DFT results

Calculations on an unsupported 8-cation-layer HfO2 (110) slab cleaved from the cubic Fm-3m phase (with 2 H2O taken up on each face per 36 Å² cell) with LDA on r²SCAN+rVV10 geometries (remark: not checked against measurements; the film left that phase as it relaxed, and what it became depends on the search) yield a slab energy in excess of the bulk crystal and free H2O at 0 K, divided by the total area of both surfaces of -0.461 J m-2 and an excess energy over the bulk monoclinic (P21/c) polymorph and free H2O molecules at 0 K of 36.8 meV per cation.